| compound | space group | method | Sc 3d orbital occupancy per atom | centre of gravity of the occupied Sc 3d states with respect to the Fermi energy [eV] | Pd 4d orbital occupancy per atom | centre of gravity of the occupied Pd 4d states with respect to the Fermi energy [eV] | Ga 4s orbital occupancy per atom | centre of gravity of the occupied Ga 4s states with respect to the Fermi energy [eV] |
|---|---|---|---|---|---|---|---|---|
| AlGa₂Pd₄Sc | R-3m, #166 | r²SCAN | 1.7 | -2.94 | 9.3 | -3.81 | 1.1 | -7.28 |